DFT-r2SCAN predicts that TaRuBe (P-62m) has a 400–700 nm absorption cross section per volume of a sphere in water in the small-particle limit of 7.4 μm²/μm³ and a 700–1350 nm absorption cross section per volume of a sphere in water in the small-particle limit of 1.7 μm²/μm³.